Simulation summary

PBEsol ΔSCF on r2SCAN+rVV10 geometries predicts that a surface Mo atom (bonded to 10 Mo, and to N and Si of the adsorbate; 0.1 Å above the adsorbate-free surface's top heavy atom) beside reacted SiH3(NEt2) (split into C4H11NSi (on Mo) and 2 × H (on Mo)) on clean (110) surface of molybdenum (coverage 0.89 per nm²) (remark: its lab check passed, but had no case like this; other products may be lower) has a Mo 3d5/2 binding energy (referenced to the Fermi level, calibrated to one measured line) of 227.87 eV and a ΔE_B(Mo 3d5/2) relative to the substrate line of -0.03 eV.